Within r²SCAN + harmonic transition-state theory, an undercoordinated In with one dangling bond, two bonds to P and one to O near the interface of Al₂O₃-capped, In-terminated InP(001) (0.4 Å into the InP from interface 2, the lower cation-terminated (001) face of InP against Al2O3, total charge 0, reaction: In-H + H′2 → In-H′ + HH′) (remark: one path at one site in one model; only H's modes are counted; no tunnelling; not checked against measurements) is found to have a kf,H/kf,D at 125 °C of 2.1 and a kf,H/kf,D at 400 °C of 2.0.

An O atom (bonded to 2 In and 1 Ga; 2.72 Å from the defect) at an O vacancy holding two H (charge +2; as one H on metal and a hydroxyl; the missing O was bonded to 2 In and 2 Ga; nearest metals Ga at 1.8 Å, Ga at 1.9 Å, In at 2.7 Å, In at 3.2 Å and Ga at 3.5 Å) in amorphous In-Ga oxide (In:Ga = 2:1) was studied in r2SCAN (remark: such values missed their lab check; a learned potential made the glass; includes a lasting rearrangement of the glass), where its electric quadrupole coupling constant C_Q of the O-17 nucleus equals 5.29 MHz and its η (EFG) equals 0.47.

Within r²SCAN molecular dynamics, the C primary knock-on atom (PKA) in SiC (P6₃mc, #186) (4H stacking, struck atom on one of the non-equivalent sites with 4 Si first neighbours, 0 K cell of 192 atoms, knock-on direction [0.45 0.55 -1 0.12], tilted 26° from the vector to a bonded neighbour, C atom 3.0 Å ahead along the recoil line and 0.8 Å off it, individual trajectory with 51.4 eV initial kinetic energy) is found to have an E_kin of the PKA at 271.04 fs of 0.23 eV.

Within HSE06-D3(BJ), the band of the symmetric Si-C stretch of CH3 bonded to Si (mixed with the symmetric Si-O stretch of O bonded to two Si; one mode per cell) at the reacting site before the step O-SiMe3* + SiCl4 → O-SiCl3* + SiMe3Cl (earlier: SiMe3(NMe2) binds at O-H and loses NMe2 as HNMe2) on Q³ α-cristobalite SiO₂(101) surface (4.9 SiOH nm⁻²) (1.6 nm² surface cell) (remark: not checked against measurements; less sure, as it couples to atoms that were held) is found to have an infrared band strength per cell for out-of-plane polarisation of 6.6 km/mol.

Within r²SCAN molecular dynamics, the recoil ejection of N from the surface of pristine Cu(110) after an uptake of 11.2 N atoms nm⁻² (6.331 eV primary knock-on atom N in the topmost position, 4 N–Cu bonds to the slab, directed along the normal toward vacuum, 0.72 nm² cell, 0 K, one simulation) is found to have a force pulling the N atom back toward the surface at 5.9 fs of 3.29 eV/Å, a force pulling the N atom back toward the surface at 12.77 fs of 3.93 eV/Å, a force pulling the N atom back toward the surface at 20.36 fs of 2.92 eV/Å, a force pulling the N atom back toward the surface at 33.13 fs of 0.66 eV/Å, a force pulling the N atom back toward the surface at 48.68 fs of 0.33 eV/Å and a force pulling the N atom back toward the surface at 65.52 fs of 0.19 eV/Å.

Within transition-state theory with Eckart tunneling on CCSD(T)//ωB97X-D3(BJ), the gas-phase abstraction reaction of O atoms with AlH(CH₃)₂ to give AlH(CH₂)(CH₃) and OH (remark: this method's rates of abstraction were about tenfold off measurements; in ωB97M-V at 300 °C it's limited by collisions, so only an upper bound; overstated, as the saddle lies below the reactants; the pair may be trapped as a complex) is found to have a log10 of the high-pressure-limit rate constant (cm³ molecule⁻¹ s⁻¹) at 100 °C of -9.2, a log10 of the high-pressure-limit rate constant (cm³ molecule⁻¹ s⁻¹) at 200 °C of -9.2, a log10 of the high-pressure-limit rate constant (cm³ molecule⁻¹ s⁻¹) at 300 °C of -9.1 and a log10 of the high-pressure-limit rate constant (cm³ molecule⁻¹ s⁻¹) at 400 °C of -9.1.

Within r2SCAN, an extra O atom in amorphous Ni55W45 (in one cell, at the highest saddle of the easiest endless path, with nearby atoms W 1.99, W 2.00, W 2.03, Ni 2.28, W 2.39 Å away) (remark: a learned potential made the glass) is found to have an imaginary vibrational frequency of O in the fixed host, lowest of three modes of 205 cm-1, a second-highest of the three vibrational frequencies of O in the frozen host of 477 cm-1 and a vibrational frequency ν_max of O (highest of 3 modes, fixed host) of 631 cm-1.

the Cr monomer on monolayer WSe₂ was studied in rev-vdW-DF2 (remark: the same calculation in r2SCAN+rVV10 missed its lab check on metal adatoms; a closer site of lower spin may have been missed), where its E_ads (vs. isolated atom, negative = bound) equals -0.890 eV.

Within PBEsol, CdSe (F-43m, #216) (under (111)[1-10] shear, all other stress components relaxed) (remark: the same calculation in r2SCAN missed its lab check) is found to have an ideal shear strength τ_max (first peak of true stress vs. strain) of 2.15 GPa.

An I atom (bonded to C, and to 2 W of the surface) of intact adsorbed EtI on bare W(110) (coverage 0.88 per nm²) was studied in RPBE ΔSCF on r²SCAN+rVV10 geometries (remark: not checked against measurements; at best metastable, as a reacted form is lower), where its core-level I 3d5/2 binding-energy shift (relative to I bonded to C in gaseous EtI, after adding the adsorbate-free surface's work function) equals -0.86 eV.

Within TASK, Si on C's site near the interface of SiO2 on 4H-SiC(1-100) (5.6 Å into the 4H-SiC from interface 2, at a site bonded to 4 Si) (remark: one site in one model; the same calculation in HSE06 missed its lab check) is found to have an E(+1/0) − EV in terms of the 4H-SiC valence band edge of 0.13 eV.

the aqueous cleavage of the In-O bond of In(OH)2(H2O)-OIn(OH)2(H2O) (a cluster model of In2O3) by HF2⁻ with NH4⁺ (3 further explicit waters, etchant at 1 mol/L, its parts already together, a path on which the metal first binds the new group) was studied in ωB97M-V/SMD//B3LYP-D4 (remark: this method missed its lab check; includes the metal's uptake of water; the metal may hold too few waters; forms with a further bridge, which can be much lower, were left out), where its electronic energy of the product complex relative to the isolated reactants equals -132.2 kJ mol⁻¹.

HCOOH on CH₂CHCH₂-precovered Mo(110) (2.7 CH₂CHCH₂/nm²) (supercell area of 1.12 nm²) was studied in optB88-vdW//rev-vdW-DF2 (remark: the same calculation in rev-vdW-DF2 missed its lab check on clean surfaces), where its ΔE_ads (negative for stable adsorption) equals -1.59 eV and its E_ads − E_ads(clean surface), positive if weaker equals 0.14 eV.

Within HSE06 + one-dimensional multiphonon theory, Si-site Ge (Ge_Si) in Si₂N₂O (Cmc2₁, #36) (spin-polarized, total moment 1 μB at charge state -1 and 0 μB at charge state -2) (remark: one charge is never the lowest (negative U); it has rearranged away from the named sites; the same atoms are lower as another defect; one vibration describes it poorly; depends on where the coupling is taken; such values missed their lab check badly, and real capture can be far faster) is found to have a direct nonradiative multiphonon electron capture cross section at T = 300 K, initial charge state -1 of 9.7e-19 cm², a direct nonradiative multiphonon electron capture cross section at T = 150 K, initial charge state -1 of 8e-21 cm², a direct nonradiative multiphonon electron capture cross section at T = 450 K, initial charge state -1 of 7.5e-18 cm², a direct multiphonon electron capture coefficient at 300 K for the defect in charge state -1 of 1.7e-11 cm³/s and an activation energy of the electron capture cross-section near 300 K, charge state -1 of 0.15 eV.

the initial complex of Rh(CH₃)₂Cl with Al(CH₃)₃ on the gas-phase ligand-exchange pathway to Rh(CH₃)₃ + Al(CH₃)₂Cl (S = 0) was studied in r²SCAN-D4//ωB97X-D3(BJ) (remark: not checked against measurements), where its relative enthalpy ΔH at 298 K (isolated reactants taken as zero) equals -112.7 kJ mol⁻¹.

monoclinic (P21/c) ZrO2 with Sr on 3.12% of the cation sites and Mo on 3.12% of the cation sites (stress-free, one quasi-random Zr30SrMoO64 cell) was studied in r2SCAN (remark: not checked against measurements), where its energy difference from the polar Pca2_1 phase, E − E(Pca2_1) equals -38.5 meV per formula unit.

An O atom (neighbours Ga at 1.84 Å (which has 5 O), Ga at 1.86 Å (5 O), Zn at 2.08 Å (5 O), Zn at 2.09 Å (4 O)) in In-Ga-Zn oxide (amorphous, 1:2:1 metal atomic ratio) (non-defective cell, melt-quench realization 5, spectrum broadened by 1 eV, photon energies calibrated using the experimental ZnO peak) was studied in r²SCAN with a full core hole (remark: not checked against measurements; a learned potential made the glass), where its maximum cross-section σ_max of the 1st of 2 O K-edge absorption peaks equals 0.92 Mb and its O K-edge XANES peak height (absolute cross section, 2nd of 2 peaks) equals 1.03 Mb.

Within PBEsol on HSE06 geometries, an interstitial Be atom neighboring Ga-site Mn (Beᵢ–Mn_Ga) in alpha-GaN (charge +2, spin 2, about Cs symmetry, nucleus: Ga with 4 N at 1.93 to 1.97 Å, 3.2 Å from the atom with the most spin, mean of 2 alike) is found to have a nuclear quadrupole coupling constant (NQCC) of gallium-69 of 8.30 MHz and a N↑ − N↓ in the atom's Voronoi cell of 0.013 electrons.

Within LAK on r²SCAN geometries, an O atom (neighbours Ga at 1.92 Å (which has 5 O), Ga at 1.95 Å (3 O), Zn at 2.04 Å (4 O), Ga at 2.14 Å (6 O); 2.47 Å from the defect) at an O vacancy holding two H (charge 0; as two H on metals; the missing O was bonded to 1 In, 1 Ga and 1 Zn; nearest metals Ga at 1.7 Å, Zn at 2.1 Å, In at 2.3 Å, Ga at 3.3 Å and Ga at 3.7 Å) in amorphous In-Ga-Zn oxide (In:Ga:Zn = 1:4:1) (remark: such values missed their lab check; a learned potential made the glass) is found to have an electric quadrupole coupling constant C_Q of the O-17 nucleus of -2.23 MHz and a η (EFG) of 0.69.

A Ga atom (bonded to 4 O; 3.72 Å from the defect) at an O vacancy (charge 0; the missing O was bonded to 3 Ga; nearest metals Ga at 1.5 Å, Ga at 1.6 Å, Ga at 2.3 Å, Ga at 3.4 Å and Ga at 3.4 Å) in amorphous Ga-Zn oxide (Ga:Zn = 5:1) was studied in r2SCAN (remark: such values missed their lab check; a learned potential made the glass), where its quadrupole interaction constant C_Q of the ⁷¹Ga nucleus equals 8.2 MHz and its η (EFG) equals 0.81.

the fragmentation of adsorbed Mo(PF₃)₄ into Mo(PF₃)₃ and PF₃ adspecies on Si-terminated Mo₅Si₃(110) was studied in harmonic transition-state theory on r²SCAN+rVV10//rev-vdW-DF2 (remark: the same calculation in rev-vdW-DF2 missed its lab check on barriers; no saddle was found on the path), where its lg(k_fwd/s⁻¹) at 200 °C equals 5.2, its lg(k_fwd/s⁻¹) at 300 °C equals 6.5, its lg(k_fwd/s⁻¹) at 400 °C equals 7.4 and its lg(k_rev/s⁻¹) at 300 °C, site-normalised, unit coverages equals -3.3.

CH₃CH(CH₃)OH adsorbate on Rh(111) with a preadsorbed Me-amd density of 2.5 nm⁻² (1.57 nm² cell, Me-amd: N,N'-dimethylacetamidinate) was studied in rev-vdW-DF2 (remark: this method missed its lab check on clean surfaces), where its ΔE_ads (negative for stable adsorption) equals -0.83 eV.

Within rev-vdW-DF2, Al(dmap)I2 adsorbed on Al/Cu-terminated θ-CuAl2(101) (dmap: 1-dimethylamino-2-propoxide) (remark: this method missed its lab check on binding energies; some starts fell apart, so it may be short-lived) is found to have a G_ads (harmonic), 10 Pa, 200 °C of -0.05 eV, a G_ads (harmonic), 10 Pa, 300 °C of 0.25 eV and a G_ads (harmonic), 10 Pa, 400 °C of 0.54 eV.

the gas-phase ligand-exchange reaction Ta(CH₃)₃Br₂ + Al(CH₃)₃ → Ta(CH₃)₄Br + Al(CH₃)₂Br was studied in ωB97X-D3(BJ), where its distance between the newly bonded Ta and C atoms in the first product equals 2.13 Å, its first-product Mayer bond order for the newly created Ta–C bond equals 1.11, its Hirshfeld partial charge on the Ta atom of the first product equals 0.71 e, its distance between the newly bonded Al and Br atoms in the second product equals 2.27 Å, its Mayer bond order (MBO) of the newly formed Al–Br bond in the second product equals 1.12 and its Hirshfeld charge of the aluminum atom in the second product equals 0.55 e.